DFT results

Hg2Nb2O7 [Fd-3m], +1% biaxial strain in the (001) plane, other dimensions held | DFT (PBEsol) | calculated energy band gap 0.47 eV [expt.: unstrained Hg2Nb2O7 (Fd-3m): band gap 1.8 eV]
Ba3S6W [Fm-3m, #225] | B3LYP | calculated energy band gap 1.12 eV
ScInN2 [P3m1], on the lattice of ScGaN2 | r2SCAN meta-GGA | calculated energy band gap 2.35 eV
open-framework silicon (Si24), uniaxial strain ∥ [010]: -2.4% | DFT (PBE) | calculated energy band gap 0.38 eV [expt.: unstrained Si (Si24, Cmcm): band gap 1.35 eV (quasi-direct)]
YAlO3 [R-3c], +2.25% biaxial strain in the (0001) plane | GW (G0W0@PBE) | calculated energy band gap 6.72 eV
HfSe4W [P-6m2, #187] | optB88-vdW | calculated energy band gap 0.00 eV
argutite (germanium dioxide), at 2.5 GPa | GW (G0W0@LDA) | calculated energy band gap 3.83 eV [expt.: GeO2 (rutile, P42/mnm) at ambient pressure: optical gap 5.35 eV (direct-allowed transition)]
ordered In0.25Ga0.75Sb [P-43m, #215] | WC | calculated energy band gap 0.00 eV [expt.: In0.25Ga0.75Sb (alloy, F-43m): band gap 0.5 eV (polycrystal, 300 K, electrical and optical)]
MgO2Sn [P4mm, #99] | revPBE | calculated energy band gap 1.55 eV
CdO2Sn [P4mm, #99] | HSE06 hybrid DFT | calculated energy band gap 1.14 eV
Zr2TiGeO8 [Cm] | DFT (PBE) | calculated energy band gap 3.00 eV
InGa2Sb3As2P4 [P1] | HSE06 hybrid DFT | calculated energy band gap 0.00 eV